DFT results

formula & symmetry & system & theory & remark & highest-frequency Γ mode without LO–TO splitting [cm-1] \\
\hline
Sr2Mn4PbGe3 & Amm2 & - & r2SCAN & doubtful: it relaxed to a cell whose proportions differ from the given one's by over 8%; without LO-TO splitting & 224 \\
CsCl-type IrAl & - & -1.5% strain applied along the [001] axis & HSE06 & without LO-TO splitting & 298 \\